First-principles data

When the (1 0 0) face of BaSiH$_{4}$ (Pnma, orthorhombic) is calculated with r2SCAN, the surface energy is 0.1 J/m². We ran r2SCAN+rVV10 on the (1 1 0) face of Zn$_{3}$As$_{2}$Se$_{6}$ (I$\bar{4}$3m, cubic) and found that its surface energy is 0.6 J/m². When the (2 1 0) face of Mg$_{3}$Co$_{2}$ (P4$_{1}$32, cubic) is calculated with r2SCAN, the surface energy is 1.1 J/m². When the (1 0 1) face of BaGeN$_{2}$ (I$\bar{4}$2d, tetragonal) is calculated with r2SCAN+rVV10, the surface energy is 1.2 J/m². When the (102) surface of Li7BiS2 (P41212) is calculated with r2SCAN+rVV10, the surface energy is 0.6 J/m². When the (11$\bar{2}$0) face of GeOs$_{4}$Te$_{7}$ (R3, rhombohedral) is calculated with r2SCAN, the surface energy is 1.0 J/m². We ran r2SCAN+rVV10 on the (0 1 2) face of Cs$_{12}$Ag$_{5}$BiCuTa$_{5}$Te$_{24}$ (F222, orthorhombic) and found that its surface energy is 0.2 J/m². When the (10$\bar{1}$1) face of BeAl$_{2}$C$_{2}$ (P6$_{3}$/mmc, hexagonal) is calculated with r2SCAN, the surface energy is 1.8 J/m². When the (11-20) surface of Fe12CN2 (P312) is calculated with r2SCAN, the surface energy is 2.3 J/m². When the (0 1 0) face of Sr$_{8}$Zn$_{4}$Ta$_{3}$SbO$_{20}$F$_{4}$ (P$\bar{1}$, triclinic) is calculated with r2SCAN+rVV10, the surface energy is 1.3 J/m². When the (010) surface of Pb7Hf3O20 (P2/c) is calculated with r2SCAN, the surface energy is 1.1 J/m². We ran r2SCAN+rVV10 on the (102) surface of tetragonal AgI (P4/nmm) and found that its surface energy is 0.2 J/m².